DFT results

At the hybrid DFT (HSE06) level, the (111) face of EuPd3 in No. 221 (film 7.1 angstroms in thickness) (remark: doubtful) shows a density of states within about 0.2 eV of the Fermi level of 0.365 states/eV per atom. At the DFT (r2SCAN) level, the (11-20) face of MgTi4InN2 in No. 187 (film 4.6 angstroms in thickness) shows a density of states within about 0.2 eV of the Fermi level of 0.686 states/eV per atom. According to DFT (PBEsol), YNbSi in No. 139 has a density of states within about 0.2 eV of the Fermi level of 1.125 states/eV per atom. At the DFT (r2SCAN) level, IrCo3 in No. 187 shows a density of states within about 0.2 eV of the Fermi level of 0.817 states/eV per atom, a spin polarisation near the Fermi level of -43.08 % and a largest spin moment on one atom of 2.042 μB. According to DFT (PBEsol), the (10-10) face of Ti2CSb in No. 194 (film 11.1 angstroms in thickness) (remark: doubtful: the cell isn't fully relaxed) has a density of states within about 0.2 eV of the Fermi level of 0.831 states/eV per atom. According to DFT (PBEsol), the (110) face of Mg3RhAg2 in No. 123 (film 11.2 angstroms in thickness) has a density of states within about 0.2 eV of the Fermi level of 0.386 states/eV per atom. According to DFT (PBEsol), CoCu2Al4 in No. 166 has a density of states within about 0.2 eV of the Fermi level of 0.459 states/eV per atom, a spin polarisation near the Fermi level of -12.01 %, a shear modulus (Hill average) of 61.20 GPa, a Young's modulus (Hill average) of 157.7 GPa, an elastic constant C11 of 189.7 GPa and an elastic constant C12 of 90.66 GPa. According to DFT-LDA, the (110) face of Sc2NiAg in No. 123 (film 6.7 angstroms in thickness) has a density of states within about 0.2 eV of the Fermi level of 0.826 states/eV per atom.